DFT results

| formula | space group | case | functional | remark | result | lab value |
|---|---|---|---|---|---|---|
| AgAl2Te4 | P-42m, No. 111 | - | HSE06 hybrid DFT | without LO-TO splitting | highest zone-center phonon frequency 347 cm-1 | - |
| Sr2NF | Fd-3m, No. 227 | - | SevenNet-l3i5+D3(BJ) (machine-learned potential) | without LO-TO splitting | highest zone-center phonon frequency 418 cm-1 | - |
| C6Br4O6Ru2 | C2/m, No. 12 | P = 8 GPa | GW (G₀W₀@HSE06) | - | computed smallest direct gap 4.620 eV | - |
| Ge4SSeTe2 | Fmm2, No. 42 | - | PET-MAD-S 1.6 (machine-learned potential) | - | lowest optical phonon at the zone centre (negative if imaginary) -110.6 cm⁻¹ | - |
| La3Pt2O7 | I4/mmm, No. 139 | - | MACE-MPA-0 (machine-learned potential) | - | lowest optical phonon at the zone centre (negative if imaginary) -161.4 cm⁻¹ | - |
| CaScAuSe3 | P21/m, No. 11 | - | MS1 | doubtful: it includes the strain energy of another functional's geometry | formation energy -1.4 eV/atom | - |
| FePt3 | I4/mmm | - | r2SCAN meta-GGA | - | net magnetic moment 1.1 μB/atom | FePt3 (disordered, Fm-3m): saturation moment per atom 1 μB (disordered by plastic deformation, 24.9 at.% Fe) |
| Lu6In2N | Fm-3m | - | HSE06 hybrid DFT | - | computed band gap 0.0 eV | - |
| C2Br3N | Cmc21, No. 36 | P = 3 GPa | evGW0@r2SCAN | - | computed band gap 5.4 eV | - |
| InGa3PSb3 | Pmm2, No. 25 | - | SCAN | - | density of states within about 0.2 eV of the Fermi level 0.023 states/eV per atom | - |
| La4RhAg3 | Pmm2, No. 25 | - | DFT (PBEsol) | - | lowest optical phonon at the zone centre (negative if imaginary) 22.33 cm⁻¹ | - |
| V6Ni3Pt | Amm2, No. 38 | P = 12 GPa | r2SCAN meta-GGA | - | volume 12 Å³/atom | - |
| Sr2Zn3Ga4Pb | P-4m2 | - | r2SCAN meta-GGA | - | density of states within about 0.2 eV of the Fermi level 0.324 states/eV per atom | - |
| C13H10N4Te5 | C2, No. 5 | +1.5% biaxial strain parallel to (010) | rVV10 | - | volume 15 Å³/atom | - |
| LuGa2Al4P7 | Imm2 | at 2 GPa | DFT (PBEsol) | - | mean electron effective mass 2.15 m_e | - |
| ScInSe2O8 | P-3m1, No. 164 | - | DFT (PBEsol) | - | volume 17 Å³/atom | - |